Simulation summary

Within r2SCAN meta-GGA, Cl_i at the 30° Cd-core Shockley partial in CdTe [F-43m, cubic] (Burgers vector 1/6⟨112⟩, line along ⟨110⟩, glide plane (111), core structure: glide set, unreconstructed, one defect per 18.5 Å of line) is found to have a distance from Cl to its nearest atom (in the bulk, charge -1) of 2.73 Å and a Löwdin charge of Cl (in the bulk, charge -1) of -0.70 e.

Within DFT (PBEsol), interstitial Cl at the 1/2⟨111⟩ edge dislocation in W [Im-3m] (Burgers vector 1/2⟨111⟩, line along ⟨112⟩, glide plane (110), one defect per 7.7 Å of line) is found to have a distance from Cl to its nearest atom (at the core) of 2.3 Å, a Löwdin charge of Cl (at the core) of 0.35 e, a distance of its best site from the core's centre of 1.7 Å and an excess Voronoi volume of its best site in the clean core of 7.8 %.

Cl in an interstitial site at the mixed dislocation with b = (1/2)⟨111⟩ and a 71° angle between line and Burgers vector in Mo [Im-3m, cubic] (slip vector 1/2⟨111⟩ on (110), line sense along ⟨111⟩, one defect per 8.1 Å of dislocation length) was studied in DFT (PBEsol), where its distance from Cl to its nearest atom (at the core) equals 2.27 Å, its Löwdin charge of Cl (at the core) equals 0.30 e, its distance of its best site from the core's centre equals 1.6 Å and its excess Voronoi volume of its best site in the clean core equals 6.3 %.